DFT results

HSE06 run on Mg6SnSiNF (F-43m) finished: mean atomic volume = 16.4 Å³ per atom
mBEEF run on YbCd2P2 (P-3m1) finished: formation energy per atom = -0.69 eV atom⁻¹
HSE06 run on Ti-Ag-Al compound TiAg2Al (P4/mmm) finished: net magnetic moment μ = 0.33 μB/atom
HSE06 run on In2SnSe (indium tin selenide) (Pmn21) (remark: doubtful: it includes the strain energy of another functional's geometry) finished: formation energy per atom = -0.24 eV atom⁻¹
PBEsol+DMFT run on Fe-Co-Zn compound FeCo4Zn (C2/m) finished: maximum PM-phase persistent d-shell moment = 1.974 Bohr magnetons, max. instantaneous d moment = 2.426 Bohr magnetons
PET-MAD-S 1.6 (machine-learned potential) run on ZrV2WN2 (zirconium vanadium tungsten nitride) (P21/m) finished: mean atomic volume = 11.9 Å³ per atom
PBEsol run on KNa2YCl6 (potassium sodium yttrium chloride) (R3), +3% biaxial strain parallel to (0001) finished: energy relative to the unstrained structure = 3.665 meV/atom, mean in-plane stress σ_∥ (positive = tensile) = 0.901 GPa
HSE06 run on CaRuCuSi2 (calcium ruthenium copper silicide) (I-4m2), -1.5% biaxial strain parallel to (001) finished: calculated E_g = 0.00 eV
evGW0@PBEsol run on Cs2InBiBr6 (Fm-3m), +1% biaxial strain in the (001) plane finished: calculated E_g (direct) = 1.773 eV
HSE06 run on PbHg3SSe3 (P3m1) finished: electron effective mass m* = 0.12 m0
revTPSS run on Re-Cr compound ReCr5 (Cmmm) finished: calculated E_g = 0.00 eV
r2SCAN run on Y-Li-In-Ga compound Y4Li2InGa (R-3m), in the Y4Ag2InGa lattice finished: electronic DOS in a window of about ±0.2 eV centered on the Fermi energy = 0.677 states/eV per atom
HSE06 run on stannite-type Cu2CdSnTe4, uniaxial strain ∥ [100]: +3%, transverse dimensions constant finished: calculated E_g = 0.55 eV
HSE06 run on In7P6Sb (R3m) (remark: doubtful: it includes the strain energy of another functional's geometry) finished: formation energy per atom = -0.28 eV atom⁻¹
HSE06+D3 run on NbOBrI2 (C2/m), external pressure of 1 GPa finished: unit cell dimension a = 13.94 angstrom, b-axis length = 3.819 angstrom, c lattice constant = 12.06 angstrom, crystal density = 5.180 g/cc, ⟨d_NN⟩ = 2.355 angstrom, shortest center-to-vertex distance in the Nb coordination polyhedron = 1.914 angstrom
HSE06 run on Sr2Mg2ZnIn3Si4 (Cm) finished: electronic DOS in a window of about ±0.4 eV centered on the Fermi energy = 0.204 states/eV per atom